Computed values

With r²SCAN, we obtain for Zr3Ga (I4/mmm) a mean net atomic charge of Zr from Bader analysis of 0.49 e and a mean net atomic charge of Ga from Bader analysis of -1.48 e.

Calculations on Ag3 Sn1 Te2 (#12) with r2SCAN+rVV10 yield a per-atom electron population of the occupied Ag(4d) states of 9.8, an occupied Ag 4d band centre relative to E_F of -4.90 eV, a per-atom electron population of the occupied Sn(5s) states of 1.7, an occupied Sn 5s band centre relative to E_F of -7.18 eV, a per-atom electron population of the occupied Sn(5p) states of 2.3 and an occupied Sn 5p band centre relative to E_F of -3.38 eV.

With r²SCAN, we obtain for Cr1 Li2 O6 Po1 (#146) a mean net atomic charge of Li from Bader analysis of 0.91 e, a mean net atomic charge of Cr from Bader analysis of 2.24 e, a mean net atomic charge of Po from Bader analysis of 2.37 e and a mean net atomic charge of O from Bader analysis of -1.07 e.

With r2SCAN+U, we obtain for La2MgVO6 (P21/c) a mean La Bader volume of 17.4 Å³, a mean Mg Bader volume of 4.4 Å³, a mean V Bader volume of 6.6 Å³ and a mean O Bader volume of 12.4 Å³.

With r2SCAN+rVV10 shifted to the HSE06 gap, we obtain for C13H10BrN3O (#2) a refractive index extrapolated to infinite wavelength of 1.84, an ε_∞ of 3.37, a 589 nm refractive index of 1.89, a birefringence in the long-wavelength limit of 0.412, a birefringence Δn at 589 nm of 0.475 and a V-number of 20.

Calculations on Ba4 S3 Te1 (#65) with r2SCAN+rVV10 shifted to the HSE06 gap yield a n (E ∥ a, λ = 589 nm) of 2.32, a n_b(589 nm) of 2.31 and an index of refraction for c-polarized light (589 nm) of 2.33.

Calculations on Zr2In5 (P4/mbm) with r²SCAN yield a first-neighbor distance r(Zr–In) of 3.06 Å and a smallest indium–indium separation d_min of 3.08 Å.

Calculations on K1 Na1 Se3 (#36) with r2SCAN+rVV10 yield an electron density-of-states effective mass of 1.9 m₀, an effective density of states for electrons at T = 300 K of 6.5e+19 per cm³, an energy difference between the first and second conduction bands of 0.60 eV, a hole eff. mass of 1.7 m₀, a DOS effective mass m*_DOS (holes) of 4.4 m₀ and a N_V (300 K) of 2.3e+20 per cm³.

Calculations on Al1 B1 Zn1 (#164) with r²SCAN yield an interband contribution to ε_2 at 3 eV of 18 and an interband contribution to ε_2 at 5 eV of 2.7.

With r2SCAN+rVV10, we obtain for Na3SnCl6 (R3) an energy separation to the next valence band of the same spin of 2.30 eV.

With HSE, we obtain for C16H14Ag2CuN6 (#15) a maximum magnitude of the atomic-sphere moment μ(Cu) of 0.74 μ_B.

Calculations on Al2 Cu1 Ir2 Mn1 Ti2 (#115) with r²SCAN yield a magnetic moment per atom of 0.00 Bohr magnetons per atom.